First-principles data

| crystal | space group | case | method | remark | result |
|---|---|---|---|---|---|
| Al2Te3 (aluminum telluride) | R3, no. 146 | - | PBEsol | without LO-TO splitting | maximum zone-center phonon frequency (no LO-TO splitting) 393 cm⁻¹ |
| gamma-Nb4N3 | I4/mmm | +3.6% shear strain between [110] and [001] | PBEsol | - | density of states within about 0.2 eV of the Fermi energy 0.400 states/eV per atom |
| Sr2CrAsO6 | Fm-3m | - | PBE+U | - | magnetic moment 0.0 μB per atom |
| YSc2InN4 | Pmm2 | +2.4% biaxial strain in the (001) plane | PBE | - | calculated minimum vertical band gap 0.744 eV |